DFT results

DFT (PBEsol) run on 3C-silicon carbide in F-43m, diffusion of the N_Si-V_Si complex, path: the lowest for long-range travel, charge -1 (remark: a rival form or path lies close; not checked against measurements) finished: lowest eigenvalue of the saddle-point elastic dipole tensor relative to the orientation-averaged ground state (positive for lattice expansion) = -9.9 eV, intermediate principal value of the saddle-point elastic dipole tensor relative to the orientation-averaged ground state (positive = expansive) = 16.7 eV, highest principal value of the activation elastic dipole tensor (saddle point minus orientation-averaged ground state, positive for expansion) = 28.9 eV
DFT (PBEsol) run on baddeleyite-type hafnium oxide, Ag_i diffusion, path: the lowest for long-range travel within one plane, charge +2 (remark: a rival form or path lies close; the supercell may bias an open shell's anisotropy; not checked against measurements) finished: lowest eigenvalue of the saddle-point elastic dipole tensor relative to the orientation-averaged ground state (positive for lattice expansion) = -2.2 eV, intermediate principal value of the saddle-point elastic dipole tensor relative to the orientation-averaged ground state (positive = expansive) = 13.0 eV, highest principal value of the activation elastic dipole tensor (saddle point minus orientation-averaged ground state, positive for expansion) = 19.2 eV